Calculated properties

Compound	Symmetry	System	Theory	Remark	Result
orthorhombic Cu5Sc6Mg	Cmmm, orthorhombic	V_Sc× (next to 6 Cu, 2 Mg and 6 Sc), 36-atom supercell	HSE12	-	electronic density of states near the Fermi level (within about 0.4 eV) 0.508 states/eV per atom
hexagonal AlAu2Y3Mg3	P-62m, hexagonal	Mg_i×, 27-atom supercell	DFT-r2SCAN	-	electronic density of states near the Fermi level (within about 0.4 eV) 0.500 states/eV per atom
trigonal Ga2BaGe2	P-3m1, trigonal	-	DFT-HSE06	-	electronic density of states near the Fermi level (within about 0.4 eV) 0.139 states/eV per atom
rhombohedral SnTlFe2O6	R3, rhombohedral	-	DFT (LDA)	-	electronic density of states near the Fermi level (within about 0.4 eV) 0.515 states/eV per atom; spin polarization around the Fermi energy -5.90 %; largest on-site spin moment 3.590 μB
tetragonal Ni14VGe	P4/mmm, tetragonal	O_i×, 32-atom supercell	rVV10	-	electronic density of states near the Fermi level (within about 0.4 eV) 1.369 states/eV per atom; spin polarization around the Fermi energy -29.56 %; total magnetization of the cell 7.526 μB; largest on-site spin moment 0.494 μB
Ni8PtSi3	P1	close pair	DFT-PBEsol	-	electronic density of states near the Fermi level (within about 0.4 eV) 0.713 states/eV per atom
rhombohedral Pt3RhSc3	R-3, rhombohedral	Fe_Rh (14-fold site), 1 out of 4	DFT-PBEsol	-	electronic density of states near the Fermi level (within about 0.4 eV) 0.641 states/eV per atom; spin polarization around the Fermi energy -13.84 %; total magnetization of the cell 3.434 μB; largest on-site spin moment 3.105 μB
tetragonal Pd5ScTe	P4/mmm, tetragonal	S_Te, 1 out of 4	MS-PBEl	-	electronic density of states near the Fermi level (within about 0.4 eV) 0.365 states/eV per atom
orthorhombic BiAuCa	Cmc21, orthorhombic	V_Au×, 24-atom supercell	DFT-r2SCAN	doubtful: the average over energy may be far from the value at the Fermi level itself, and can even change the other way	electronic density of states near the Fermi level (within about 0.4 eV) 0.154 states/eV per atom
monoclinic La4SiAs2Se	P2/m, monoclinic	-	DFT-r2SCAN	doubtful: the average over energy may be far from the value at the Fermi level itself, and can even change the other way	electronic density of states near the Fermi level (within about 0.4 eV) 0.263 states/eV per atom
Ca4Cu	P-421c	Zn substituting for Cu, 12.5% Zn	DFT (LDA)	-	electronic density of states near the Fermi level (within about 0.4 eV) 0.983 states/eV per atom
tetragonal Al3GaPt4Sr2	P-4m2, tetragonal	V_Pt× (site 2 of 3), 30-atom supercell	rMS-RPBEl	-	electronic density of states near the Fermi level (within about 0.4 eV) 0.451 states/eV per atom
tetragonal NiYP2	I-4m2, tetragonal	Te_P, 1 out of 18	DFT-r2SCAN	-	electronic density of states near the Fermi level (within about 0.4 eV) 0.301 states/eV per atom
rhombohedral Cu4ZrMg3	R-3m, rhombohedral	Ti_Zr, 1 out of 4	BEEF-vdW	-	electronic density of states near the Fermi level (within about 0.4 eV) 0.471 states/eV per atom
rhombohedral AlZn2PtY4	R-3m, rhombohedral	Cd_Zn, 1 out of 8	DFT-r2SCAN	-	electronic density of states near the Fermi level (within about 0.4 eV) 0.516 states/eV per atom
trigonal Al3Ga5N6As2	P3m1, trigonal	V_As× (next to 4 Ga), 48-atom supercell	SCAN+rVV10	-	electronic density of states near the Fermi level (within about 0.4 eV) 0.080 states/eV per atom